DFT results

According to PET-OMat-S (machine-learned potential), Sn incorporated on the Si sublattice (SnSi) (6-fold site) in HfGe2Si3N8 (#12) (substituted fraction x = 1/6) has a substitution energy of 2.94 eV.

According to SevenNet-0 (machine-learned potential), a substitutional Si dopant (SiNi) in hcp Ni (substituted fraction x = 1/36) has a substitution energy of -1.57 eV.

At the MACE-MPA-0 (machine-learned potential) level, Mn incorporated on the Ti sublattice (MnTi) (site 1 of 4) in Ti8CN4 (#115) (substituted fraction x = 1/16) shows a substitution energy of 2.01 eV.

At the r²SCAN+SOC level, Cl incorporated on the Se sublattice (ClSe) in Pb8SSe3Te4 (#166) (substituted fraction x = 1/6) (remark: doubtful: it includes the strain energy of another functional's geometry) shows a substitution energy of -0.57 eV.

According to PBEsol, Ga incorporated on the Hg sublattice (GaHg) (site 2 of 2) in Hg2SiS4 (#82) (substituted fraction x = 1/10) has a substitution energy of -0.06 eV.

At the SevenNet-0 (machine-learned potential) level, Ga incorporated on the Ge sublattice (GaGe) (site 4 of 5) in SnGe5SeTe5 (#1) (substituted fraction x = 1/10) shows a substitution energy of -0.11 eV.

According to PBEsol, Al incorporated on the Si sublattice (AlSi) (site 5 of 5) in Ti3Si5C8 (#8) (substituted fraction x = 1/10) has a substitution energy of 1.51 eV.

According to r²SCAN+SOC, Ge substituting for Sc (8-fold site) in Sc5Si3 (P63/mcm) (1 in 20) has a substitution energy of 2.04 eV.

At the HSE06 level, Al incorporated on the Co sublattice (AlCo) in CoPtO4 (#109) (substituted fraction x = 1/4) shows a substitution energy of -4.73 eV.

According to r²SCAN+D3(BJ), Ag incorporated on the As sublattice (AgAs) (6-fold site) in monoclinic As2Te3 (substituted fraction x = 1/12) has a substitution energy of 0.69 eV.

According to LDA, P incorporated on the S sublattice (PS) (6-fold site) in Bi3TeS2 (#164) (substituted fraction x = 1/12) (remark: doubtful: it includes the strain energy of another functional's geometry) has a substitution energy of 1.12 eV.

At the optB88-vdW level, Lu incorporated on the Y sublattice (LuY) (next to 3 P and 3 Te) in Y8P3Te4Se (#166) (substituted fraction x = 1/16) (remark: doubtful: it includes the strain energy of another functional's geometry) shows a substitution energy of 0.39 eV.

At the r2SCAN level, Ga incorporated on the Al sublattice (GaAl) in Fe5Al2Si (#69) (substituted fraction x = 1/8) (remark: doubtful: the cells may be in different spin or electronic states, so their differences needn't come from the stated change) shows a substitution energy of -0.18 eV.

According to PBEsol, Zn substituting for Ga (site 1 of 2) in In3Ga2Al3As8 (Cm) (1 in 6) has a substitution energy of 0.69 eV.

According to r²SCAN+SOC, Ga incorporated on the Sn sublattice (GaSn) (8-fold site) in Ni6Cu4Sn3Bi (#8) (substituted fraction x = 1/9) (remark: doubtful: it includes the strain energy of another functional's geometry) has a substitution energy of -0.57 eV.

At the HSE06 level, Bi incorporated on the Sn sublattice (BiSn) in Zr6PdSn2 (#157) (substituted fraction x = 1/6) shows a substitution energy of 0.18 eV.

According to HSE06, Se incorporated on the As sublattice (SeAs) (next to 1 Al and 3 In) in In2Al3As2Sb3 (#8) (substituted fraction x = 1/6) (remark: doubtful: it includes the strain energy of another functional's geometry) has a substitution energy of 0.42 eV.

According to r2SCAN, Cd substituting for Ga (4-fold site) in YAu2Ga2 (Cmme) (1 in 12) has a substitution energy of 0.50 eV.

According to mBEEF, Au incorporated on the Al sublattice (AuAl) in Mn2CoAl (#216) (substituted fraction x = 1/8) (remark: doubtful: it includes the strain energy of another functional's geometry) has a substitution energy of 0.94 eV.

At the HSE06 level, Ta incorporated on the Nb sublattice (Ta_Nb) (6-fold site) in Nb2V2C3 (#160) (substituted fraction x = 1/8) shows a substitution energy of -0.13 eV.

At the HSE06 level, In incorporated on the Ti sublattice (InTi) in CaTiGeO5 (#15) (substituted fraction x = 1/4) (remark: doubtful: it includes the strain energy of another functional's geometry) shows a substitution energy of 7.79 eV.

According to PBEsol, P incorporated on the S sublattice (PS) (next to 2 Cd, 1 Cu and 1 Ga) in CuCdGaS3 (#8) (substituted fraction x = 1/18) has a substitution energy of 1.53 eV.

According to r2SCAN, Ni incorporated on the Pt sublattice (NiPt) in Y3Pt2AuZn3 (#157) (substituted fraction x = 1/6) has a substitution energy of 1.95 eV.

According to r²SCAN+SOC, Sn incorporated on the Ga sublattice (SnGa) (site 2 of 3) in La2Rh3CuGa4 (#115) (substituted fraction x = 1/16) has a substitution energy of 0.27 eV.

At the PET-OMat-S (machine-learned potential) level, Nb incorporated on the Mo sublattice (NbMo) in ZrMoZn4 (#216) (substituted fraction x = 1/4) shows a substitution energy of -0.23 eV.

According to r²SCAN+SOC, Cd incorporated on the Cu sublattice (CdCu) in BaLaCuS3 (#62) (substituted fraction x = 1/8) (remark: doubtful: it includes the strain energy of another functional's geometry) has a substitution energy of 1.08 eV.

According to r2SCAN, Co incorporated on the Ni sublattice (CoNi) in Ca4Ni (#166) (substituted fraction x = 1/7) has a substitution energy of 1.23 eV.

According to HSE06, Bi incorporated on the Te sublattice (BiTe) (4-fold site) in Nb3Sb2Te5 (#217) (substituted fraction x = 1/20) has a substitution energy of 1.63 eV.

At the PBEsol level, Te incorporated on the Cl sublattice (TeCl) in PbCO2Cl (#12) (substituted fraction x = 1/8) shows a substitution energy of 3.01 eV.

According to r2SCAN, Cd incorporated on the Ag sublattice (CdAg) (next to 6 Ag and 6 Pt) in Pt2Ag3 (#166) (substituted fraction x = 1/21) has a substitution energy of -0.59 eV.

At the r²SCAN+D3(BJ)-ATM level, Br substituting for S (site 1 of 7) in Mo2V2S7Se (P1) (1 in 14) shows a substitution energy of -0.14 eV.

According to r²SCAN+D3(BJ)-ATM, Zn incorporated on the Cd sublattice (ZnCd) in monoclinic H2CdO2 (substituted fraction x = 1/6) (remark: doubtful: it includes the strain energy of another functional's geometry) has a substitution energy of -0.40 eV.